First-principles data

Formula & Space group & Method & Mixing energy relative to Sr$_{4}$PbTe$_{5}$ and Ba$_{4}$PbTe$_{5}$ in the I4/mmm structure [meV per atom] \\
\hline
orthorhombic Ba2 Pb1 Sr2 Te5 & Amm2, #38 & HSE06 hybrid DFT & 13.77 \\